Calculated properties

crystal, system, theory, remark, result
"WF6 adsorbed on dried amorphous SiO2, with strained, exposed Si and 1.4 free OH per nm²", "coverage 0.69 per nm², intact", RPBE-D3//r2SCAN+rVV10, "the same calculation in r2SCAN+rVV10 missed its lab check; one small patch, and a learned potential made the glass; the surface is metastable, as it has a lower form; at best metastable, as a reacted form is lower in r2SCAN+rVV10", adsorption energy (negative if bound) -0.44 eV
"F(ads) on TiN(100), N/Ti-terminated", -, rev-vdW-DF2, this method missed its lab check, adsorption energy (negative if bound) -5.52 eV; formation energy (against HF(g) and H2(g)) -1.63 eV
C2H4 on O-precovered Mo(110) (8.0 O/nm²), slab cell with a surface area of 1.12 nm², optB88-vdW//rev-vdW-DF2, the same calculation in rev-vdW-DF2 missed its lab check on clean surfaces, adsorption energy (negative if bound) -1.16 eV; change in adsorption energy from the clean surface (positive if weaker) 0.50 eV
CO on Si-terminated Mo3Si(110), -, RPBE//rev-vdW-DF2, the same calculation in rev-vdW-DF2 missed its lab check, "adsorption energy (negative if bound) -1.30 eV; formation energy (against CH4(g), H2O(g) and H2(g)) 1.42 eV"